Simulation summary

## Ti3Co3GeSi2 in P-6, No. 174, +3% uniaxial deformation along [0001]
PBEsol results
electronic DOS in a window of about ±0.2 eV centered on the Fermi energy: 0.684 states/eV per atom
elastic strain energy: 6.758 meV per atom
stress along the uniaxial loading direction (positive for tension): 6.090 GPa

## LaRhPdSbAs in P4/nmm, -3% biaxial strain in the (001) plane
r2SCAN results
average in-plane stress (σxx + σyy)/2 (tensile > 0): -5.308 GPa

## Y4OTe5 in C2/m, No. 12
HISS results
remark: doubtful: it relaxed to a cell whose proportions differ from the given one's by over 8%
calculated lowest direct band-gap energy E_dir: 1.120 eV
hole conductivity effective mass (directional harmonic mean): 0.409 m_0

## Ge3SeTe2 in Pmmn, No. 59, +2.4% uniaxial deformation along [100]
PET-OMat-S (machine-learned potential) results
average volume per atom: 26.8 A^3/atom

## CsMnI3 in Pm-3m, No. 221
HSE06 results
remark: doubtful
hole conductivity effective mass (directional harmonic mean): 0.782 m_0

## CdHgSSe in P3m1, No. 156
PBEsol results
remark: without LO-TO splitting
highest-frequency Γ mode without LO–TO splitting: 250 cm-1

## Sc3PO2 in C2/c, No. 15
MACE-MPA-0 (machine-learned potential) results
average volume per atom: 13.3 A^3/atom

## BaCaRuInO6 in F-43m
PBEsol results
remark: not the ground state
enthalpy of formation: -1.92 eV per atom

## Sr2CaTl2As4 in C2/m, No. 12
r2SCAN results
density ρ: 6.119 g/cm^3
⟨dNN⟩: 2.864 Å
lattice parameter a: 16.36 Å
unit cell dimension b: 4.377 Å
unit cell dimension c: 7.339 Å
conventional unit cell angle β: 107.4 degrees

## Tl2NiCl5 in I4mm, No. 107
HSE06 results
calculated bandgap: 1.73 eV

## Cs2BaCdAs2 in I4mm, No. 107
B1WC results
calculated bandgap: 1.04 eV

## CaIrAlO6 in P-31c
SevenNet-0 (machine-learned potential) results
remark: without LO-TO splitting
highest-frequency Γ mode without LO–TO splitting: 666 cm-1